{"formula": "FrNaCuPo2", "sg": "I-4m2", "xc": "PET-MAD-S 1.6 (machine-learned potential)", "remark": "doubtful: it relaxed to a cell whose proportions differ from the given one's by over 8%", "B0 [GPa]": 23}